Calculations on the etch step (*O)SiF3 + Cl2(g) → *OCl + SiClF3(g) (Cl2 breaking the last Si-O back bond; once the site has reacted with 1 HF) on amorphous SiO$_2$ with a surface OH density of 4.1 nm⁻² (at the Si that starts bonded to F at 1.56, F at 1.57, F at 1.58 and O at 1.59 Å, whose 1.59 Å bond breaks, 1.45 nm² cell) with HSE06-D3(BJ)//r2SCAN+rVV10 with a ωB97M-V cluster correction (remark: not checked against measurements; one patch of a glass that a learned potential made; one site of one small amorphous model; the surface is metastable, as it has a lower form) yield an adsorption energy before reaction (negative if bound) of -0.33 eV, a reaction energy (from the separated reactants to the separated products) of 1.55 eV, a reaction energy (from the separated reactants to the adsorbed products, before desorption) of 1.15 eV and a desorption energy of the gaseous product of 0.40 eV.